Computed values

With HSE06 on r2SCAN geometries, we obtain for an O atom (bonded to 2 Ga and 2 Zn; 3.89 Å from the defect) at interstitial H (charge -1; as a hydroxyl; nearest metals Zn at 2.4 Å, Zn at 2.5 Å, Ga at 2.6 Å, Ga at 2.7 Å and Zn at 2.7 Å) in amorphous GaZnO_x (Ga/Zn = 1/1) (remark: such values missed their lab check; a learned potential made the glass; metals trap two of the electrons; includes a lasting rearrangement of the glass) a ¹⁷O QCC (C_Q) of 2.47 MHz. With r2SCAN with semicore states, we obtain for an O atom (bonded to 1 In, 1 Ga and 2 Zn at 1.83 to 2.53 Å) in amorphous In-Ga-Zn oxide (In:Ga:Zn = 1:3:6) (defect-free, quenched sample 5) (remark: such values missed their lab check; a learned potential made the glass) a ¹⁷O QCC (C_Q) of 4.82 MHz. With r2SCAN with semicore states, we obtain for an O atom (bonded to 4 In at 2.07 to 2.30 Å) (the lower in coupling of 2 such) in a-In2O3 (pristine structure from quench run 5) (remark: such values missed their lab check; a learned potential made the glass) a ¹⁷O QCC (C_Q) of -3.05 MHz. With HSE06 on r2SCAN geometries, we obtain for an O atom (bonded to 1 In and 2 Zn; 2.53 Å from the defect) at an O vacancy (charge +2; the missing O was bonded to 2 In and 2 Zn; nearest metals Zn at 2.3 Å, In at 2.3 Å, In at 2.3 Å, Zn at 2.8 Å and Zn at 3.2 Å) in amorphous InGaZnO_x (In/Ga/Zn molar ratio 1/1/2) (remark: such values missed their lab check; a learned potential made the glass) a ¹⁷O QCC (C_Q) of -4.13 MHz. With LAK on r2SCAN geometries, we obtain for an O atom (bonded to 4 In at 2.16 to 2.40 Å) in amorphous InZnO_x (In/Zn = 5/1) (pristine structure from quench run 5) (remark: such values missed their lab check; a learned potential made the glass) a ¹⁷O QCC (C_Q) of 2.64 MHz. With DFT-r2SCAN, we obtain for an O atom (bonded to 3 Ga; 3.35 Å from the defect) at an O vacancy with one H 3.4 Å away (charge +1; as H on metal; the missing O was bonded to 2 Ga and 1 Zn; the metals nearest to the vacant site are Ga at 1.7 Å, Ga at 2.0 Å, Zn at 2.1 Å, Ga at 3.3 Å and Zn at 3.4 Å) in amorphous GaZnO_x (Ga/Zn = 2/1) (remark: such values missed their lab check; a learned potential made the glass) a ¹⁷O QCC (C_Q) of 5.62 MHz and an electric field gradient asymmetry parameter of 0.31. Calculations on an O atom (bonded to 4 In at 2.12 to 2.35 Å) in amorphous InGaZnO_x (In/Ga/Zn molar ratio 4/1/1) (pristine structure from quench run 5) with LAK on r2SCAN geometries (remark: such values missed their lab check; a learned potential made the glass) yield a ¹⁷O QCC (C_Q) of 1.67 MHz. Calculations on an O atom (bonded to 1 In, 2 Ga and 1 Zn; 3.20 Å from the defect) at interstitial H (charge -1; as a hydroxyl; nearest metals Ga at 2.5 Å, Ga at 2.6 Å, In at 2.8 Å, Ga at 2.8 Å and Ga at 3.6 Å) in amorphous In-Ga-Zn oxide (In:Ga:Zn = 1:4:1) with DFT-r2SCAN (remark: such values missed their lab check; a learned potential made the glass; metals trap two of the electrons, and in HSE06 such forms are almost never as stable as charge +1) yield a ¹⁷O QCC (C_Q) of -2.01 MHz and an electric field gradient asymmetry parameter of 0.84. Calculations on an O atom (bonded to 2 Ga and 2 Zn; 2.99 Å from the defect) at an O vacancy (charge 0; the missing O was bonded to 3 Ga; nearest metals Ga at 1.4 Å, Ga at 1.7 Å, Ga at 2.4 Å, Zn at 3.4 Å and Zn at 3.7 Å) in amorphous GaZnO_x (Ga/Zn = 1/2) with HSE06 on r2SCAN geometries (remark: such values missed their lab check; a learned potential made the glass; includes a lasting rearrangement of the glass) yield a ¹⁷O QCC (C_Q) of -3.52 MHz. With r2SCAN with semicore states, we obtain for an O atom (bonded to 1 In and 2 Ga at 1.87 to 2.11 Å) in amorphous InGaO_x (In/Ga = 1/2) (pristine structure from quench run 3) (remark: such values missed their lab check; a learned potential made the glass) a ¹⁷O QCC (C_Q) of 6.11 MHz. With LAK on r2SCAN geometries, we obtain for an O atom (bonded to 2 In and 1 Zn at 1.86 to 2.13 Å) in amorphous InGaZnO_x (In/Ga/Zn molar ratio 10/1/1) (pristine structure from quench run 7) (remark: such values missed their lab check; a learned potential made the glass) a ¹⁷O QCC (C_Q) of 3.10 MHz. With HSE06 on r2SCAN geometries, we obtain for an O atom (bonded to 3 In and 1 Ga; 2.60 Å from the defect) at an O vacancy holding one H (charge +1; as H on metal; the missing O was bonded to 4 In; nearest metals In at 2.0 Å, In at 2.3 Å, In at 2.4 Å, In at 2.5 Å and In at 3.3 Å) in amorphous InGaO_x (In/Ga = 2/1) (remark: such values missed their lab check; a learned potential made the glass; includes a lasting rearrangement of the glass) a ¹⁷O QCC (C_Q) of -2.67 MHz. Calculations on an O atom (bonded to 3 Ga at 1.82 to 1.91 Å) in amorphous Ga2O3 (defect-free, quenched sample 6) with r2SCAN with semicore states (remark: such values missed their lab check; a learned potential made the glass) yield a ¹⁷O QCC (C_Q) of 5.45 MHz. Calculations on an O atom (bonded to 2 In, 1 Ga and 1 Zn at 1.91 to 2.37 Å) in amorphous In-Ga-Zn oxide (In:Ga:Zn = 3:2:1) (defect-free, quenched sample 7) with r2SCAN with semicore states (remark: such values missed their lab check; a learned potential made the glass) yield a ¹⁷O QCC (C_Q) of -3.11 MHz. With LAK on r2SCAN geometries, we obtain for an O atom (bonded to 2 Ga and 2 Zn at 1.88 to 2.29 Å) in amorphous GaZnO_x (Ga/Zn = 1/5) (pristine structure from quench run 6) (remark: such values missed their lab check; a learned potential made the glass) a ¹⁷O QCC (C_Q) of 2.97 MHz. Calculations on an O atom (bonded to 1 In, 1 Ga and 1 Zn; 3.35 Å from the defect) at interstitial H (charge +1; as a hydroxyl; nearest metals In at 2.5 Å, Ga at 2.5 Å, In at 2.6 Å, In at 2.7 Å and Zn at 2.8 Å) in amorphous InGaZnO_x (In/Ga/Zn molar ratio 3/1/2) with DFT-r2SCAN (remark: such values missed their lab check; a learned potential made the glass) yield a ¹⁷O QCC (C_Q) of 4.67 MHz and an electric field gradient asymmetry parameter of 0.46. With LAK on r2SCAN geometries, we obtain for an O atom (bonded to 3 In and 1 Ga; 2.54 Å from the defect) at interstitial H (charge +1; as a hydroxyl; nearest metals Ga at 2.4 Å, Ga at 2.5 Å, In at 2.6 Å, In at 2.6 Å and In at 2.7 Å) in amorphous In-Ga oxide (In:Ga = 1:1) (remark: such values missed their lab check; a learned potential made the glass; the sign means little, as η is near 1) a ¹⁷O QCC (C_Q) of -2.35 MHz. Calculations on an O atom (bonded to 2 Ga and 1 Zn; to 3 Ga without the defect; 2.80 Å from the defect) at an O vacancy (charge 0; the missing O was bonded to 1 In, 1 Ga and 1 Zn; nearest metals In at 1.8 Å, Ga at 2.0 Å, Zn at 2.2 Å, In at 3.3 Å and In at 3.5 Å) in amorphous InGaZnO_x (In/Ga/Zn molar ratio 2/3/1) with HSE06 on r2SCAN geometries (remark: such values missed their lab check; a learned potential made the glass; includes a lasting rearrangement of the glass) yield a ¹⁷O QCC (C_Q) of 6.73 MHz. With LAK on r2SCAN geometries, we obtain for an O atom (bonded to 2 In, 1 Ga and 1 Zn at 1.85 to 2.28 Å) in amorphous InGaZnO_x (In/Ga/Zn molar ratio 5/1/6) (pristine structure from quench run 7) (remark: such values missed their lab check; a learned potential made the glass) a ¹⁷O QCC (C_Q) of -1.76 MHz. Calculations on an O atom (bonded to 4 Zn at 1.91 to 1.98 Å) in amorphous InGaZnO_x (In/Ga/Zn molar ratio 1/1/4) (pristine structure from quench run 6) with LAK on r2SCAN geometries (remark: such values missed their lab check; a learned potential made the glass) yield a ¹⁷O QCC (C_Q) of -2.92 MHz. Calculations on an O atom (bonded to 2 In and 1 Ga; 2.86 Å from the defect) at an O vacancy with one H 2.8 Å away (charge -1; as H on metal; the missing O was bonded to 2 Ga and 2 Zn; the metals nearest to the vacant site are Ga at 1.5 Å, Ga at 1.6 Å, Zn at 2.5 Å, Zn at 2.8 Å and Ga at 3.6 Å) in low-density a-InGaZnO4 model with ρ = 5.24 g·cm⁻³ with DFT-r2SCAN (remark: such values missed their lab check; a learned potential made the glass; metals trap two of the electrons, and in HSE06 such forms are almost never as stable as charge +1) yield a ¹⁷O QCC (C_Q) of 4.61 MHz and an electric field gradient asymmetry parameter of 0.56. With DFT-r2SCAN, we obtain for an O atom (bonded to 1 In and 3 Zn; 3.56 Å from the defect) at an O vacancy holding one H (charge +1; as H on metal; the missing O was bonded to 4 Zn; nearest metals Zn at 1.9 Å, Zn at 1.9 Å, Zn at 2.0 Å, Zn at 2.5 Å and Zn at 3.5 Å) in amorphous In-Zn oxide (In:Zn = 1:2) (remark: such values missed their lab check; a learned potential made the glass) a ¹⁷O QCC (C_Q) of -1.51 MHz and an electric field gradient asymmetry parameter of 0.83. With r2SCAN with semicore states, we obtain for an O atom (bonded to 4 Zn at 1.92 to 1.99 Å) in amorphous In-Zn oxide (In:Zn = 2:1) (defect-free, quenched sample 3) (remark: such values missed their lab check; a learned potential made the glass; the sign means little, as η is near 1) a ¹⁷O QCC (C_Q) of -1.06 MHz. With LAK on r2SCAN geometries, we obtain for an O atom (neighbours Zn at 1.93 Å (which has 3 O), Zn at 1.94 Å (4 O), Zn at 2.01 Å (4 O), Zn at 2.13 Å (4 O); 1.95 Å from the defect) at an O vacancy (charge +2; the missing O was bonded to 4 Zn; nearest metals Zn at 2.1 Å, Zn at 2.4 Å, Zn at 2.5 Å, Zn at 3.1 Å and Zn at 3.2 Å) in amorphous In-Zn oxide (In:Zn = 1:5) (remark: such values missed their lab check; a learned potential made the glass; includes a lasting rearrangement of the glass; the sign means little, as η is near 1) a ¹⁷O QCC (C_Q) of -1.59 MHz and an electric field gradient asymmetry parameter of 0.95.